Within r2SCAN+rVV10, neutral Ge_Sn (site 1 of 2) in Sn2Ge6Se7Te in Pm, no. 6 (32 atoms/cell) is found to have a mean outward shift of the defect site's first shell of neighbours of -0.068 Å and a largest shift of a host atom of 0.089 Å.

Neutral V_Se (site 1 of 3) in Zn3Se2Te in C222, no. 21 (24 atoms/cell) was studied in r2SCAN, where its mean outward shift of the defect site's first shell of neighbours equals -0.029 Å and its largest shift of a host atom equals 0.948 Å.

A neutral Ga-on-Au antisite in ZrAuGaSn in Pmmm (32-atom cell) was studied in r2SCAN, where its mean outward shift of the defect site's first shell of neighbours equals -0.007 Å and its largest shift of a host atom equals 0.150 Å.

Within r2SCAN, neutral V_La (next to 2 As and 4 Se) in La8As3Se5 in R-3m, no. 166 (32 atoms/cell) is found to have a mean outward shift of the defect site's first shell of neighbours of 0.057 Å and a largest shift of a host atom of 0.070 Å.

Within r2SCAN, neutral V_Pd (4-fold site) in palladium silver oxide (PdAgO2) in C2/m, no. 12 (24 atoms/cell) is found to have a mean outward shift of the defect site's first shell of neighbours of 0.073 Å and a largest shift of a host atom of 0.085 Å.

Within HSE06, neutral V_Cl (next to 1 Mn) in francium manganese chloride (Fr2MnCl4) in I4/mmm, no. 139 (28 atoms/cell) is found to have a mean outward shift of the defect site's first shell of neighbours of 0.045 Å and a largest shift of a host atom of 0.100 Å.

Within PBEsol, neutral V_Ge in Ba2GeTe5 in Cm, no. 8 (32 atoms/cell) is found to have a mean outward shift of the defect site's first shell of neighbours of -0.544 Å and a largest shift of a host atom of 2.435 Å.

A neutral Nb vacancy in NbWSi3C5 in P3m1 (40-atom cell) was studied in r2SCAN, where its mean outward shift of the defect site's first shell of neighbours equals -0.010 Å and its largest shift of a host atom equals 0.109 Å.

Within r2SCAN, a neutral Ge-on-Sn antisite (next to 3 Ge and 1 Sn) in SnGe in Cm (36-atom cell) is found to have a mean outward shift of the defect site's first shell of neighbours of -0.131 Å and a largest shift of a host atom of 0.137 Å.

Neutral Si_Ge (site 3 of 5) in Sn2Ge5Si in Pmm2, no. 25 (32 atoms/cell) was studied in r2SCAN, where its mean outward shift of the defect site's first shell of neighbours equals -0.042 Å and its largest shift of a host atom equals 0.043 Å.

Within r2SCAN, a neutral Sr vacancy in BaSr2Ag6 in P6/mmm (27-atom cell) is found to have a mean outward shift of the defect site's first shell of neighbours of 0.022 Å and a largest shift of a host atom of 0.040 Å.

Neutral V_B (next to 2 B, 4 Fe and 4 Ni) in iron nickel boride (FeNi3B2) in C2, no. 5 (36 atoms/cell) was studied in PBEsol, where its mean outward shift of the defect site's first shell of neighbours equals -0.016 Å and its largest shift of a host atom equals 0.055 Å.

Neutral Se_Tl in thallium copper selenide (TlCuSe) in P4/nmm, no. 129 (24 atoms/cell) was studied in r2SCAN+rVV10, where its mean outward shift of the defect site's first shell of neighbours equals -0.015 Å and its largest shift of a host atom equals 0.282 Å.

Within r2SCAN, neutral v_Rh in intermetallic V6RhCu in Pm-3, no. 200 (32 atoms/cell) is found to have a mean outward shift of the defect site's first shell of neighbours of -0.046 Å and a largest shift of a host atom of 0.051 Å.

Neutral V_Ta (site 2 of 3) in tantalum tungsten carbide (Ta5WC6) in C2/m, no. 12 (36 atoms/cell) was studied in r2SCAN, where its mean outward shift of the defect site's first shell of neighbours equals 0.015 Å and its largest shift of a host atom equals 0.175 Å.

A neutral Cr-on-V antisite (8-fold site) in V4CrFe3 in P4/mmm (32-atom cell) was studied in r2SCAN (remark: doubtful), where its mean outward shift of the defect site's first shell of neighbours equals 0.035 Å and its largest shift of a host atom equals 0.065 Å.